{"formula": "amorphous InGaZnO4 (cooled at 3 K/ps)", "case": "O atom (neighbours Ga at 1.90 Å (which has 4 O), Ga at 1.98 Å (5 O), In at 2.20 Å (5 O), In at 2.23 Å (5 O); 2.24 Å from the defect) at an O vacancy (charge +2; the missing O was bonded to 3 In; nearest metals In at 1.9 Å, In at 2.3 Å, In at 2.3 Å, Ga at 3.0 Å and Ga at 3.5 Å)", "xc": "r²SCAN ΔSCF", "remark": "not checked against measurements; a learned potential made the glass; without the cell's charged background, about 0.2 eV higher per unit of positive charge", "O 1s binding energy relative to the average for oxygen in the defect-free film [eV]": 0.87}
{"formula": "the reaction MoF6* + Si* → MoF5* + SiF* on Mo(110)", "xc": "harmonic transition-state theory on optB88-vdW//rev-vdW-DF2", "remark": "the same calculation in rev-vdW-DF2 missed its lab check on barriers; only an estimate, as no saddle converged; further bonds break past the saddle", "log10 of the reverse rate constant in s⁻¹ at 300 °C, per site at unit coverages": -8.3}